First-principles data

Task: estimate the r²SCAN result for clathrate-I Na4Si23.
Answer: real permittivity ε′ at 633 nm 9.8 and imaginary part of the dielectric constant at a wavelength of 633 nm 1.9

Q: What does r²SCAN give for Gd3GaO in Pm-3m?
A: The average QTAIM charge of Gd is 1.15 e, the average QTAIM charge of Ga is -1.94 e and the average QTAIM charge of O is -1.51 e.

Q: What does r²SCAN+rVV10 give for Y2ZnSb in Amm2?
A: The reflectance at 450 nm is 38 %, the reflectance at 550 nm is 36 %, the reflectance at 633 nm is 39 % and the reflectance at 650 nm is 39 %.

Q: What does r²SCAN+rVV10 give for SnTe (tin(II) telluride) in Cmcm?
A: The average QTAIM charge of Sn is 0.68 e and the average QTAIM charge of Te is -0.68 e.

Q: What does r²SCAN+U give for Pb2V5O12 in P2/c?
A: The C46 is 0.6 GPa.

Task: estimate the r²SCAN result for LaPd2PtP in P4/nmm.
Answer: atomic volume 19 Å³ per atom

Task: estimate the r²SCAN+rVV10 result for Tl4SBrF in P21/m.
Answer: atomic volume 28 Å³ per atom

Q: What does r²SCAN+rVV10 give for BaCaCdSe3 in Cmcm?
A: The calculated direct band gap is 2.33 eV.

Task: estimate the r²SCAN result for YSc in Pnma.
Answer: local magnetic moment on Y 0.31 μB and local magnetic moment on Sc 0.53 μB

Task: estimate the r²SCAN result for CsNa3Pa4O12 in Im-3.
Answer: convex hull distance ΔE_hull 28 meV per atom, cohesive energy per atom 6.46 eV/atom, ρ 7.14 g/cm³ and formation energy per atom including spin-orbit coupling -3.307 eV/atom

Task: estimate the r²SCAN result for Sr3Mg7Ga4 in C2/m.
Answer: imaginary part of the dielectric constant due to interband transitions at 0.5 eV 60, imaginary part of the dielectric constant due to interband transitions at 0.75 eV 53, imaginary part of the dielectric constant due to interband transitions at 1 eV 46, imaginary part of the dielectric constant due to interband transitions at 1.25 eV 32, imaginary part of the dielectric constant due to interband transitions at 1.5 eV 25 and imaginary part of the dielectric constant due to interband transitions at 2 eV 16

Task: estimate the r²SCAN result for Pd2HfSn in Pmmn.
Answer: σ_abs/V for a small spherical nanoparticle in water at λ = 400–700 nm 13 μm²/μm³ and σ_abs/V for a small spherical nanoparticle in water at λ = 700–1350 nm 4.4 μm²/μm³

Q: What does r²SCAN+rVV10 give for RbCl3 in Pnma?
A: The K_0 is 16 GPa.

Q: What does r²SCAN+rVV10 give for Cs3Sn2Br7 in I4/mmm?
A: The atomic volume is 41 Å³ per atom.

Task: estimate the r²SCAN+rVV10 result for Fr2Pt3Te4 in Fmmm.
Answer: effective hole mass parallel to b 0.49 m_e, hole eff. mass (c direction) 1.6 m_e and hole effective mass along a 1.7 m_e

Q: What does r²SCAN+rVV10 give for W2TeSeS2 in P3m1?
A: The average QTAIM charge of W is 1.20 e, the average QTAIM charge of Te is -0.30 e, the average QTAIM charge of Se is -0.59 e and the average QTAIM charge of S is -0.75 e.